We ran TASK on a Si dangling bond (backed by three N) with added Cl near the interface of SiO2 on Si3N4 (6.8 Å into the amorphous Si3N4 from interface 1) (remark: one site in one model; one charge is only metastable; the glass itself may hold the carrier; a lower structure may be missing; the same calculation in HSE06 missed its lab check) and found that its ε(+1/0) − E_VBM, a-Si3N4 is -0.32 eV.